According to r²SCAN molecular dynamics, one impact of a neutral 25 eV Ar atom on p(2×2)-reconstructed clean Ge(100) with buckled dimers (incident along the normal, on a line that passes 0.78 Å from Ge 3.0 Å below the top and 1.28 Å from Ge 4.4 Å below the top, slab at 0 K, depths below the host's highest atom, negative above it) (remark: one trajectory, not a mean) has an E$_{k}$(slab) after 540.5 fs of 3.60 eV. According to hybrid DFT (HSE06), niobium incorporated on the silicon sublattice (NbSi) in β-Si$_{3}$N$_{4}$ (charge 0, spin 1/2, about Cs symmetry, nucleus: Si with 4 N at 1.70 to 1.73 Å, 3.2 Å from the atom with the most spin) has a Voronoi spin population of the atom of 0.007 electrons, a net s-electron spin within the atom's projector augmented-wave sphere of 0.003 electrons, a PAW-sphere p spin population of the atom of 0.005 electrons and a d contribution to the site's PAW-sphere spin magnetisation of 0.001 electrons. According to DFT (r2SCAN), Ba on Hf's site next to F on O's site in monoclinic HfO2 [P21/c] (charge -3, on the O site with 3 Hf at 2.04 to 2.14 Å) has a QTAIM charge of a single O atom 4.0 Å away from the defect centre of -1.35 e. According to DFT (r2SCAN), an O vacancy with 2 N in place of 2 O beside it near the interface of HfO2 on Si(001) (0.3 Å into the amorphous HfO2 from interface 1, the upper (001) face of Si against HfO2) (remark: one site in one model; a metastable level in HSE06; includes a wider rearrangement of the stack; its rebonding leaves an atom further out short of a bond; the same calculation in HSE06 missed its lab check) has an E(-1/-2) − E$_{V}$, with E$_{V}$ of Si of 0.69 eV.